According to r2SCAN with semicore states, an In atom (bonded to 5 O at 2.08 to 2.26 Å) in amorphous In-Ga oxide (In:Ga = 1:1) (defect-free, quenched sample 2) (remark: such values missed their lab check, which had only other elements; a learned potential made the glass) has a quadrupole coupling C_Q of ¹¹⁵In of 209 MHz.
At the LAK on r2SCAN geometries level, an In atom (bonded to 6 O; 3.95 Å from the defect) at interstitial H (charge +1; as a hydroxyl; nearest metals Zn at 2.5 Å, In at 2.6 Å, In at 2.7 Å, In at 2.9 Å and In at 3.2 Å) in amorphous mixed oxide of indium, gallium and zinc in the atomic proportions 2:1:1 (remark: such values missed their lab check, which had only other elements; a learned potential made the glass; the sign means little, as η is near 1) shows a quadrupole coupling C_Q of ¹¹⁵In of -215 MHz.
At the HSE06 on r2SCAN geometries level, an In atom (bonded to 5 O; 2.60 Å from the defect) at an O vacancy (charge +2; the missing O was bonded to 2 In and 2 Zn; nearest metals Zn at 1.6 Å, Zn at 1.9 Å, In at 2.5 Å, In at 2.6 Å and Ga at 3.0 Å) in a-InGaZnO4 obtained at a quenching rate of 270 K ps⁻¹ (remark: such values missed their lab check, which had only other elements; a learned potential made the glass; includes a lasting rearrangement of the glass) shows a quadrupole coupling C_Q of ¹¹⁵In of 257 MHz.
At the r2SCAN with semicore states level, an In atom (bonded to 5 O at 2.10 to 2.29 Å) in amorphous InGaO_x (In/Ga = 1/2) (defect-free, melt-quenched sample 2) (remark: such values missed their lab check, which had only other elements; a learned potential made the glass) shows a quadrupole coupling C_Q of ¹¹⁵In of 302 MHz.
According to r2SCAN with semicore states, an In atom (bonded to 5 O at 2.05 to 2.14 Å) in amorphous InGaO_x (In/Ga = 3/1) (defect-free, melt-quenched sample 1) (remark: such values missed their lab check, which had only other elements; a learned potential made the glass) has a quadrupole coupling C_Q of ¹¹⁵In of -69 MHz.
According to HSE06 on r2SCAN geometries, an In atom (bonded to 6 O at 2.12 to 2.61 Å) in amorphous mixed oxide of indium, gallium and zinc in the atomic proportions 4:1:1 (defect-free, melt-quenched sample 3) (remark: such values missed their lab check, which had only other elements; a learned potential made the glass; the sign means little, as η is near 1) has a quadrupole coupling C_Q of ¹¹⁵In of -162 MHz.
At the r2SCAN meta-GGA level, an In atom (with a share of the trapped electrons; neighbours O at 2.07, 2.17 and 2.32 Å; nearest metal Zn at 2.65 Å; 2.45 Å from the defect) at interstitial H (charge -1; as a hydroxyl; nearest metals In at 2.4 Å, In at 2.5 Å, In at 2.6 Å, In at 2.9 Å and In at 3.1 Å) in amorphous mixed oxide of indium, gallium and zinc in the atomic proportions 10:1:1 (remark: such values missed their lab check, which had only other elements; a learned potential made the glass; it may ionize in a larger cell; metals trap two of the electrons, and in HSE06 such forms are almost never as stable as charge +1) shows a quadrupole coupling C_Q of ¹¹⁵In of 305 MHz and a field-gradient asymmetry η of 0.75.
According to r2SCAN with semicore states, an In atom (bonded to 6 O at 2.12 to 2.26 Å) in amorphous InZnO_x (In/Zn = 1/3) (defect-free, melt-quenched sample 4) (remark: such values missed their lab check, which had only other elements; a learned potential made the glass) has a quadrupole coupling C_Q of ¹¹⁵In of 177 MHz.
At the r2SCAN meta-GGA level, an In atom (bonded to 6 O at 2.10 to 2.41 Å) in amorphous In-Ga-Zn oxide (In:Ga:Zn = 4:2:3) (defect-free, quenched sample 1) (remark: such values missed their lab check, which had only other elements; a learned potential made the glass) shows a quadrupole coupling C_Q of ¹¹⁵In of -233 MHz and a field-gradient asymmetry η of 0.32.
At the r2SCAN meta-GGA level, an In atom (bonded to 5 O; 2.76 Å from the defect) at interstitial H (charge +1; as a hydroxyl; nearest metals Zn at 2.5 Å, Zn at 2.6 Å, In at 2.8 Å, Zn at 2.8 Å and Zn at 2.9 Å) in amorphous In-Ga-Zn oxide (In:Ga:Zn = 1:1:2) (remark: such values missed their lab check, which had only other elements; a learned potential made the glass) shows a quadrupole coupling C_Q of ¹¹⁵In of -272 MHz and a field-gradient asymmetry η of 0.32.
At the HSE06 on r2SCAN geometries level, an In atom (bonded to 5 O; 3.13 Å from the defect) at an O vacancy holding one H (charge +1; as H on metal; the missing O was bonded to 1 In and 2 Zn; nearest metals Zn at 2.0 Å, Zn at 2.2 Å, In at 2.5 Å, Zn at 3.0 Å and In at 3.1 Å) in amorphous mixed oxide of indium, gallium and zinc in the atomic proportions 2:1:3 (remark: such values missed their lab check, which had only other elements; a learned potential made the glass) shows a quadrupole coupling C_Q of ¹¹⁵In of -296 MHz.
According to HSE06 on r2SCAN geometries, an In atom (bonded to 5 O; 3.50 Å from the defect) (the higher in coupling of 2 such) at interstitial H (charge -1; as H on metal; nearest metals Zn at 1.6 Å, Zn at 1.7 Å, In at 3.0 Å, Zn at 3.3 Å and In at 3.4 Å) in amorphous In-Zn oxide (In:Zn = 2:1) (remark: such values missed their lab check, which had only other elements; a learned potential made the glass; usually not the lowest form at this charge) has a quadrupole coupling C_Q of ¹¹⁵In of 295 MHz.